- nickel palladium telluride Ni2Pd7Te (C2/m, No. 12): DFT (PBEsol) (remark: the magnetic order is undecided) magnetic moment 0.22 μ_B/atom
- copper iron gallium oxide Cu2FeGa3O8 (C2/m, No. 12): r²SCAN+U magnetic moment 0.00 μ_B/atom
- cesium nickel arsenide Cs2NiAs2 (Pmma, No. 51): r2SCAN meta-GGA magnetic moment 0.00 μ_B/atom
- FeRhBe2 (Fm-3m): r2SCAN meta-GGA (remark: the magnetic order is undecided) magnetic moment 0.60 μ_B/atom